Computed values

Calculations on Cd2HgSTe2 [Imm2] with Stillinger-Weber (force field) yield a frequency of the lowest Γ-point optical mode (negative values denote imaginary frequencies) of 56.41 cm-1.

Calculations on Ti4Pt4Sn3Si [P-43m] with PET-OMAD-S (machine-learned potential) yield a bulk modulus B_0 of 148 GPa.

With LDA, we obtain for AuZn5 [P-62m] (at 7.5 GPa) a mean density of states in a window of roughly ±0.2 eV centred on E_F of 0.153 states/eV per atom.

Calculations on B2NP [Pmn2_1] (at 3 GPa) with PBE0 yield a calculated energy band gap of 1.96 eV.